Simulation summary

C₁₈H₁₃Br₂Cl (C2, no. 5) by r2SCAN+rVV10 → calculated lowest direct bandgap 3.15 eV
Br₅IZr₂ (Amm2, no. 38) by r2SCAN+rVV10 → m_e* along c 0.92 m0, electron mass parallel to the b-axis 1.7 m0, m_e* along a 4.9 m0